DFT results

crystal, system, method, result
gaseous Ga(OiPr)2⁺, "singlet, cation of: diisopropoxogallium", ωB97X-D3(BJ), ZPVE 5.367 eV
gaseous SnBrI⁺, "doublet, cation of: bromoiodotin", ωB97X-D3(BJ), ZPVE 0.034 eV
gaseous ZrOI2⁻, "doublet, anion of: diiodooxozirconium", ωB97X-D3(BJ), ZPVE 0.099 eV
gaseous AlH2(SH), name: dihydrido(sulfanyl)aluminium, ωB97X-D3(BJ), ZPVE 0.627 eV; smallest harmonic wavenumber 373 cm^-1; maximum harmonic vibrational wavenumber 2752 cm^-1
gaseous Fe(CO)4(SMe2)⁻, "doublet, in loosely held pieces, anion of: tetracarbonyl(dimethyl sulfide)iron", ωB97X-D3(BJ), ZPVE 2.991 eV
gaseous SnH3(OSiMe3), name: trihydrido(trimethylsiloxo)tin, ωB97X-D3(BJ), ZPVE 3.720 eV
gaseous V(NH2)⁺, "quartet, cation of: amidovanadium", ωB97X-D3(BJ), ZPVE 0.661 eV
gaseous SnFCl3, name: trichlorofluorotin, ωB97X-D3(BJ), ZPVE 0.159 eV; smallest harmonic wavenumber 102 cm^-1; maximum harmonic vibrational wavenumber 662 cm^-1
gaseous SiCl4(PMe3)⁺, "doublet, in loosely held pieces, cation of: tetrachloro(trimethylphosphine)silicon", ωB97X-D3(BJ), ZPVE 3.309 eV
gaseous InH3(CO)⁻, "doublet, anion of: carbonyltrihydridoindium", ωB97X-D3(BJ), ZPVE 0.622 eV; smallest harmonic wavenumber 82 cm^-1; maximum harmonic vibrational wavenumber 1844 cm^-1
gaseous RuHF3⁺, "doublet, cation of: trifluorohydridoruthenium", ωB97X-D3(BJ), ZPVE 0.405 eV; smallest harmonic wavenumber 51 cm^-1; maximum harmonic vibrational wavenumber 2286 cm^-1
gaseous ScCl2(NCO), name: dichloro(isocyanato)scandium, ωB97X-D3(BJ), ZPVE 0.428 eV; smallest harmonic wavenumber 31 cm^-1; maximum harmonic vibrational wavenumber 2326 cm^-1